Simulation summary

When Tm2NiAs2 [P63/mmc] is calculated with r2SCAN meta-GGA (remark: 4f moments left out), the magnetic moment per atom is 0.0 Bohr magnetons per atom.
We ran HSE06 hybrid DFT on PdAu2O4 [No. 88] and found that its theoretical lowest direct bandgap is 1.16 eV.
We ran r2SCAN+rVV10 on chalcopyrite lithium indium ditelluride [No. 122] and found that its ρ_calc is 4.79 g/cc, its decomposition energy ΔEd (compound minus competing phases) is -31 meV per atom and its atomisation energy per atom is 3.07 eV per atom. In experiments on LiInTe2 (I-42d), the density is 4.87 g/cm³ (tetragonal).
We ran r2SCAN+rVV10 on ScIrGe [Pnma] and found that its max ν_NQR(⁴⁵Sc) is 2.32 MHz.